{"formula": "triclinic C18H18O4", "sg": "P-1", "xc": "r²SCAN+rVV10", "mean atoms-in-molecules (AIM) charge on C [e]": 0.21, "mean atoms-in-molecules (AIM) charge on H [e]": 0.06, "mean atoms-in-molecules (AIM) charge on O [e]": -1.18}
{"formula": "monoclinic NpY3Ca2N6", "sg": "C2/m", "xc": "r²SCAN", "mean atoms-in-molecules (AIM) charge on Ca [e]": 1.45, "mean atoms-in-molecules (AIM) charge on Y [e]": 1.97, "mean atoms-in-molecules (AIM) charge on Np [e]": 2.17, "mean atoms-in-molecules (AIM) charge on N [e]": -1.83}